{"formula": "amorphous In-Zn oxide (In:Zn = 1:2)", "case": "24 In atoms, defect-free, quenched sample 7", "xc": "DFT (r2SCAN)", "remark": "not checked against measurements; a learned potential made the glass", "standard deviation of the initial-state In 1s core-level shift across atoms [eV]": 0.25, "most negative deviation of the initial-state indium 1s binding energy from its mean [eV]": -0.43, "maximum initial-state In 1s binding-energy shift relative to the mean over these atoms [eV]": 0.53}